First-principles data

With r2SCAN, we obtain for an O atom (neighbours Zn at 1.91 Å (which has 4 O), Zn at 1.93 Å (5 O), In at 2.10 Å (5 O); 3.64 Å from the defect) at an O vacancy holding one H (charge +1; as H on metal; the missing O was bonded to 2 In, 1 Ga and 1 Zn; nearest metals In at 2.1 Å, Zn at 2.2 Å, Ga at 2.2 Å, In at 2.8 Å and Ga at 3.3 Å) in InGaZnO4 (amorphous, quench rate = 3 K/ps) (remark: such values missed their lab check; a learned potential made the glass; includes a lasting rearrangement of the glass; the sign means little, as η is near 1) a ¹⁷O quadrupole coupling constant (C_Q) of 3.59 MHz and a quadrupolar asymmetry of 0.95.